[r2SCAN+D3(BJ)] In2Ga2AlN5 (Cm), Si substituting for N (next to 2 Ga and 2 In), 1 in 25: substitution energy = 4.9 eV
[rVV10] Nb2CSe2 (P-3m1), two-dimensional crystal, 2 layers thick: DOS within ~0.2 eV of E_F = 0.209 states/eV per atom
[r²SCAN] Ag2Te2S (P-1), Se replacing Te (next to 3 Ag and 1 Te), on 1 of 12 sublattice sites: substitution energy = 0.0 eV
[PET-OMat-S (machine-learned potential)] MgSn2HgTe4 (P2/m), neutral Sn vacancy (site 2 of 2), 32-atom cell, from the pure elements: energy of formation = 0.7 eV
[HISS+SOC] Ba2MgAsSb(100) slab (Cmc2_1), thickness t = 7.1 Å: calculated lowest direct bandgap = 1.018 eV
[LDA] Ca3AsP2 (P-62m), Si replacing As, on 1 of 6 sublattice sites (remark: doubtful): net μ_spin per cell = 0.000 μB, maximum site-projected spin moment = 0.000 μB
[LDA] CaSi2O5 (P-1), Sn replacing Si (site 5 of 5), on 1 of 8 sublattice sites (remark: doubtful: it includes the strain energy of another functional's geometry): substitution energy = 5.5 eV
[GGA-PBEsol] indium lead manganese chloride (In2PbMnCl6) (R-3), neutral In vacancy defect, 30-atom cell, chemical potentials of the pure elements: energy of formation = 1.0 eV
[rMS-RPBEl] ZrTi2Ir2RhIn3 (Amm2): calculated energy gap = 0.0 eV
[r2SCAN+SOC] lutetium aluminum silicide (LuAlSi) (Cmcm), (100) facet, thickness t = 7.9 Å: calculated energy gap = 0.0 eV
[PET-OMAD-S (machine-learned potential)] W-Ru-Cu-Al compound WRuCu2Al6 (Amm2): modulus of rigidity (Hill average) = 43.00 GPa, Hill Young's modulus E_H = 116.9 GPa, Poisson's ratio (Voigt–Reuss–Hill average) = 0.359, longitudinal sound velocity v_l (polycrystalline) = 5.350 km/s, transverse wave speed c_T in a polycrystalline solid = 2.508 km/s, Debye characteristic temperature from elastic data = 349.2 K
[SOGGA11] zirconium iron hydride (ZrFeH) (Pmma): mean atomic volume = 12 Å3/atom
[MS-PBEl] Mg-Sc-Pd compound Mg2ScPd (Cmcm): DOS within ~0.4 eV of E_F = 0.622 states/eV per atom
[PET-MAD-S 1.6 (machine-learned potential)] Nb2Mo2CN3 (P2/m): lowest optical-branch frequency at the BZ center (negative for an imaginary mode) = 124.6 1/cm
[LDA] ZrMo3S5Te3 (P3m1), Se replacing S (site 4 of 5), on 1 of 20 sublattice sites: DOS within ~0.4 eV of E_F = 0.297 states/eV per atom, net μ_spin per cell = 0.000 μB, maximum site-projected spin moment = 0.000 μB
[r²SCAN] CaGeO3 perovskite(100) slab (Pnma), thickness t = 8.0 Å: γ_surf = 1.3 J m-2
[r²SCAN] CuAg3In4Te8 (R3m): formation energy = -0.3 eV/atom
[PBEsol+DMFT] hafnium manganese antimonide (Hf5MnSb2) (C2/c), neutral Mn vacancy defect, supercell size: 32 atoms: largest screened d-shell local moment in the paramagnetic phase = 0.423 μB, largest instantaneous d-shell moment m_inst = 2.039 μB
[GGA-PBEsol] Cd4HgSe5 (R3m): modulus of rigidity (Hill average) = 15.03 GPa, Hill Young's modulus E_H = 41.15 GPa, elastic modulus C11 = 77.40 GPa, elastic modulus C12 = 42.25 GPa, elastic modulus C13 = 37.31 GPa, elastic modulus C33 = 81.55 GPa
[LDA] InGa2B2Sb5(11-20) slab (R3m), thickness t = 6.1 Å: workfunction = 4.2 eV
[GGA-PBEsol] niobium selenide (Nb3Se2), neutral Nb vacancy defect (10-fold site) in a sheet, 45-atom supercell, Nb-rich conditions (remark: doubtful): energy of formation = 2.3 eV
[r²SCAN] palladium chromium oxide (PdCrO4) (Cmmm): mean atomic volume = 10 Å3/atom
[PET-OMat-S (machine-learned potential)] Mn-Fe-Co compound Mn3Fe5Co (Imm2): formation energy = 0.1 eV/atom
[HSEsol] scandium bismuth nitride (Sc3BiN) (R-3m): mean atomic volume = 17 Å3/atom